First-principles data

## AlAsMgS₄Zn₃ in P1
DFT-r2SCAN results
shear modulus μ: 32 GPa
elastic modulus: 84 GPa

## Zr5CTe3 in Pmm2
DFT-r2SCAN results
shear modulus μ: 58 GPa
elastic modulus: 147 GPa

## AsGeHf₂IrSc in Pmmn
DFT-r2SCAN results
shear modulus μ: 64 GPa
elastic modulus: 166 GPa

## O₂Ti in Pbcn
DFT-r2SCAN results
shear modulus μ: 110 GPa
elastic modulus: 280 GPa
experiment: O2Ti (rutile, P42/mnm): shear modulus = 112.44 GPa (single crystal, 298 K, Hill average from single-crystal constants, ultrasonic pulse); O2Ti (tetragonal): Young's modulus = 287 GPa (293 K, polycrystal average from single-crystal data)

## GaMn₂O₆ in Pnnm
DFT-r2SCAN results
shear modulus μ: 93 GPa
elastic modulus: 244 GPa

## Co2Zr9S6 in P-62m
DFT-r2SCAN results
shear modulus μ: 48 GPa
elastic modulus: 120 GPa

## elpasolite CrF₆K₂Na
r2SCAN+U results
shear modulus μ: 31 GPa
elastic modulus: 78 GPa

## BaO₂Zn in P3₁21
DFT-PBEsol results
shear modulus μ: 34 GPa
elastic modulus: 92 GPa

## BaLi₂Si in Pmmn
r2SCAN+rVV10 results
shear modulus μ: 17 GPa
elastic modulus: 42 GPa

## Cu₁₆Gd₇MnO₃₂ in P2
r2SCAN+U results
shear modulus μ: 66 GPa
elastic modulus: 175 GPa

## Lu7InCr12O48 in C2
DFT-r2SCAN results
shear modulus μ: 30 GPa
elastic modulus: 80 GPa

## AlBaPt in R3̄m
r2SCAN+rVV10 results
shear modulus μ: 7 GPa
elastic modulus: 19 GPa

## Br₁₈C₉KZr₁₈ in P3̄m1
DFT-r2SCAN results
shear modulus μ: 16 GPa
elastic modulus: 39 GPa

## wurtzite MgSe in P6₃mc
DFT-r2SCAN results
shear modulus μ: 17 GPa
elastic modulus: 47 GPa

## ScZr11N16 in Pm
DFT-r2SCAN results
shear modulus μ: 93 GPa
elastic modulus: 242 GPa

## BeMg₃Te₄ in Pmn2₁
DFT-r2SCAN results
shear modulus μ: 17 GPa
elastic modulus: 45 GPa